Computed values

Calculations on Zn(0001) on CaZrO3(001) (orthorhombic perovskite structure) with r²SCAN+rVV10 (remark: this method failed a lab check: a work of adhesion's change between two substrates) yield a work of separation of 0.74 J/m² and a work of adhesion (at most twice the metal's surface energy) of 0.74 J/m².

Calculations on crystalline NiOs on amorphous ZrO2 with 2 O/nm² between them with r²SCAN with HSE06 band edges (remark: a learned potential made the glass; doubtful) yield a hole barrier of 3.123 eV.

With r²SCAN+rVV10, we obtain for α-Pt2Si (112) on top of cubic RhSi (110) a work of separation of 2.69 J/m², a shortest distance across of 2.26 Å and a contact potential of 0.21 eV.

Calculations on the interface between crystalline Ru3Pt and a-ZrO2 with r2SCAN meta-GGA (remark: a learned potential made the glass; this method failed its lab check) yield an effective work function of 4.857 eV.

Calculations on a W (110) coating on fluorite-structured CdF2 (110) with r²SCAN+rVV10 (remark: this method failed a lab check: a work of adhesion's change between two substrates) yield a work of separation of 1.95 J/m², a work of adhesion (at most twice the metal's surface energy) of 1.95 J/m² and a contact angle of 120 degrees.

Calculations on orthorhombic CaAg (010) on top of hexagonal MoS2 (0001) with r²SCAN+rVV10 yield a shortest distance across of 2.71 Å and an interface dipole of -2.09 eV.

Calculations on cubic RbGeI3 (110) on top of cubic AlAs (110) with r²SCAN+rVV10 yield a work of separation of 0.30 J/m², a shortest distance across of 2.85 Å and an interface dipole of -0.91 eV.

With HSE06 hybrid DFT, we obtain for PdGe(001)/Ge(111) interface with C substituted for Ge (1.2×10¹⁴ per cm²) (remark: another sort of site lies lower; an idealized interface; the same calculation in r2SCAN failed its lab check) an electron barrier of 0.59 eV and a hole barrier of 0.16 eV.

Calculations on Os(0001) on ZnGa2O4(001) (spinel structure) with r²SCAN+rVV10 with HSE06 band edges yield an electron barrier of 1.24 eV.

With r²SCAN with HSE06 band edges, we obtain for VPt2 on InGaAs2(001) (remark: this method failed its lab check) an electron barrier of 0.10 eV and a hole barrier of 0.42 eV.

With r²SCAN+rVV10 with HSE06 band edges, we obtain for the perovskite KTaO3 (110)/cubic ZrO2 (110) heterojunction a valence offset (film less substrate) of -0.61 eV and a conduction offset (film less substrate) of -2.17 eV.

With r²SCAN with HSE06 band edges, we obtain for GdSi on InGaP2(110) (remark: this method failed a lab check: a barrier's change between two contacts on one III–V crystal; this method failed a lab check: a barrier's change between two nitrides or other such compounds on Si or Ge; 4f levels left out) an electron barrier of 0.79 eV and a hole barrier of 0.94 eV.

Calculations on NbIr3 on an AlSb (110) substrate with r²SCAN with HSE06 band edges (remark: this method failed its lab check) yield an electron barrier of 1.06 eV and a hole barrier of 0.51 eV.

With r2SCAN meta-GGA, we obtain for TiSi2 on a Si (100) substrate an interface energy of 1.54 J/m².

With r²SCAN+rVV10, we obtain for α-MoGe2 (100) on top of hexagonal InGaO3 (0001) (remark: this method failed a lab check: work of separation) a work of separation of 1.66 J/m².

With r²SCAN+rVV10, we obtain for Pmc21 AlGaN2(110) [wurtzite (10-10)] on P-3m1 ZrS2(0001) a work of separation of 0.48 J/m², a shortest distance across of 2.47 Å and an interface dipole of 0.00 eV.